First-principles data

Q: What does vdW-DF2 give for Sr2AuO2I in R-3m?
A: The formation energy per atom is -2.28 eV atom⁻¹.

Task: estimate the r2SCAN result for LaCu2B2C in No. 139.
Answer: formation energy per atom -0.29 eV atom⁻¹